Computed values

trigonal GeICl [P3m1, trigonal] by DFT-HSE06 => calculated minimum direct band gap 3.17 eV
orthorhombic La2Cu2O5 [Pbam, orthorhombic] by DFT-r2SCAN => calculated minimum direct band gap 0.84 eV
tetragonal NiMo2O6 [P4_2/mnm, tetragonal] by DFT-r2SCAN => calculated minimum direct band gap 0.48 eV
Cs3Sb7 [P63] by DFT-HSE06 => calculated minimum direct band gap 1.81 eV
tetragonal Li4SiO4 [P4_2/nmc, tetragonal] by DFT-HSE06 => calculated minimum direct band gap 7.15 eV, crystal density 2.17 g/cm³ [lab value: Li4SiO4 (orthorhombic): density 2.392 g/cm³ (298 K)]
KInSnS4 [P2/m] by DFT-PBE => calculated minimum direct band gap 1.57 eV
rhombohedral LiMn2VO6 [R3, rhombohedral] by r2SCAN+rVV10 => calculated minimum direct band gap 0.40 eV
orthorhombic HgCrO4 [Cmcm, orthorhombic] by DFT-HSE06 => calculated minimum direct band gap 2.73 eV